DFT results

Compound  Space group  System  Theory  Remark  Result
HfSnS2Te2  Cm  neutral Sn vacancy (next to 4 S and 2 Te), 36-atom cell  DFT (r2SCAN)  doubtful: a reported test of magnetic order or of stability may not show what is said of it  maximum host-atom displacement 1.323 Å
lanthanum gold gallium silicide LaAu₂GaSi  P4/nmm, No. 129  (100) face, film 8.7 angstroms in thickness  DFT-PBEsol  -  surface energy per unit area 1.3 J/m2
AgInSn  R3m  (11-20) surface, 6.7 Å film  DFT (r2SCAN)  -  surface energy per unit area 0.3 J/m2
Au-Sn compound Au₅Sn₄  I4/m, No. 87  -  OFR2  doubtful: it includes the strain energy of another functional's geometry  ΔEf 0.0 eV/atom
CdZnSeTe  I2₁2₁2₁, No. 24  Hg dopant on a Zn site (HgZn), sublattice concentration 1/8  DFT-PBEsol  -  calculated width of the largest electronic gap close to EF 0.476 eV; calculated E_gap (HOMO-LUMO) 0.476 eV
barium copper germanide BaCu₂Ge  C2/m, No. 12  -  HISS  -  volume per atom 22 Å³/atom
Au-Sn compound Au₂Sn  I4/mmm, No. 139  (110) face, film 13.1 angstroms in thickness  r2SCAN+SOC  doubtful: it includes the strain energy of another functional's geometry  surface energy per unit area 0.5 J/m2
beryllium silver tin telluride BeAg₂SnTe₄  I-42m, No. 121  Pb dopant on an Ag site (PbAg), sublattice concentration 1/8  DFT-PBEsol  doubtful: the average over energy may be far from the value at the Fermi level itself, and can even change the other way  density of states within about 0.4 eV of the Fermi energy 0.321 states/eV per atom
Pd-Ni compound Pd₃Ni  C2/m, No. 12  Fe dopant on a Pd site (FePd) (site 1 of 3), sublattice concentration 1/24  DFT (r2SCAN)  -  density of states within about 0.4 eV of the Fermi energy 1.006 states/eV per atom; DOS spin polarization near EF -52.07 %; net spin magnetisation per cell 18.77 μ_B; maximum local spin moment 3.438 μ_B
HfTi₃Ge₂Si₆  C2, No. 5  neutral Si vacancy defect (VSi) (next to 4 Ge, 1 Hf, 5 Si and 4 Ti), 36-site supercell  hybrid DFT (HSE06)  -  density of states within about 0.4 eV of the Fermi energy 0.322 states/eV per atom
chromium tungsten nitride CrWN₂  Cm, No. 8  neutral N interstitial (Nᵢ), 32-site supercell  DFT (r2SCAN)  -  density of states within about 0.4 eV of the Fermi energy 0.339 states/eV per atom; net spin magnetisation per cell 0.088 μ_B; maximum local spin moment 2.918 μ_B
Ta-Fe-Zn compound Ta₄FeZn  P4/mcc, No. 124  -  hybrid DFT (HSE06)  -  density of states within about 0.4 eV of the Fermi energy 0.731 states/eV per atom
Sr-Cu-Al compound Sr₃Cu₄Al₂  C2/m, No. 12  (110) face, film 16.0 angstroms in thickness  DFT-PBEsol  -  density of states within about 0.2 eV of the Fermi energy 0.637 states/eV per atom
SrBeSbH  P3m1, No. 156  -  DFT-PBEsol  -  ΘD (elastic) 365.2 K
Hf₆VCN₆  I4/mmm, No. 139  W dopant on a Hf site (W_Hf) (site 3 of 3), dopant: W, 16.7%  DFT-PBEsol  -  density of states within about 0.4 eV of the Fermi energy 0.433 states/eV per atom
Ba-La-Co compound BaLa₂Co  R-3m, No. 166  -  PET-OMat-S (machine-learned potential)  without LO-TO splitting  highest phonon wavenumber at q = 0 (without LO–TO splitting) 147 1/cm
potassium selenide K₂Se₅  C2/m, No. 12  -  hybrid DFT (HSE06)  -  calculated minimum direct band gap 1.898 eV
CaAg4P2  P42/mnm  (001) surface, 4.1 Å film  DFT-PBEsol  -  E_vac − E_CBM 4.1 eV
tungsten aluminum oxide WAlO₄  C2/m, No. 12  Zr dopant on an Al site (ZrAl), sublattice concentration 1/6  r2SCAN+rVV10  doubtful: the cell's symmetry or starting geometry may have kept it from a lower structure  net spin magnetisation per cell 1 μ_B; maximum local spin moment 0.518 μ_B
tantalum tungsten molybdenum sulfide TaW₂MoS₈  Cm, No. 8  P dopant on a S site (PS) (site 1 of 8), sublattice concentration 1/32  GFN1-xTB (tight binding)  -  density of states within about 0.4 eV of the Fermi energy 0.488 states/eV per atom
Sr3GeSe4  Pmn21  neutral Sr vacancy (site 2 of 2), 32-atom cell, from the pure elements  DFT-PBEsol  -  ΔEf 5.6 eV
Ta-Ni-Al compound TaNi₂Al₃  P4/mmm, No. 123  (110) face, film 6.1 angstroms in thickness  DFT (r2SCAN)  -  vacuum work function 4.6 eV
La₂OS₂  -  (010)-oriented film, ~8 Å thick, indexed on the ordered crystal's axes  hybrid DFT (HSE06)  -  ionization potential (IP) 5.3 eV
francium potassium cadmium fluoride Fr₂KCdF₆  I4/m, No. 87  O dopant on a F site (OF) (site 1 of 2), sublattice concentration 1/18  DFT-PBEsol  -  ΔE_sub 3.6 eV
Sc-Pd-Ga compound Sc₂PdGa₃  P6₃/mmc, No. 194  -  hybrid DFT (HSE06)  doubtful: it includes the strain energy of another functional's geometry  ΔEf -0.8 eV/atom
infinite-layer SrCuO₂  -  Sb dopant on a Cu site (SbCu), dopant: Sb, 25%  r2SCAN+SOC  doubtful: the average over energy may be far from the value at the Fermi level itself, and can even change the other way  density of states within about 0.4 eV of the Fermi energy 0.161 states/eV per atom
Cr-Rh-Co compound CrRh₂Co  I4/mmm, No. 139  -  HSE12s  -  net magnetization 1.5 μB/atom
CaZnAsCl  -  2D sheet  N12  -  ionization potential (IP) 4.8 eV
manganese gallium oxide MnGa₂O₄  C2/m, No. 12  (110) face, film 8.6 angstroms in thickness  hybrid DFT (HSE06)  not the ground state  surface energy per unit area 0.9 J/m2
CsHgFCl₂(010) surface  P2₁/m, No. 11  film 11.2 angstroms in thickness  MS-B86bl  -  ionization potential (IP) 6.1 eV
Cs-Cu-Bi compound Cs₅CuBi₂  R-3m, No. 166  (10-10) face, film 5.6 angstroms in thickness  optB88-vdW  -  vacuum work function 1.8 eV
V5Mo  Cmmm  (100) surface, 6.3 Å film  DFT-PBEsol  -  surface energy per unit area 2.8 J/m2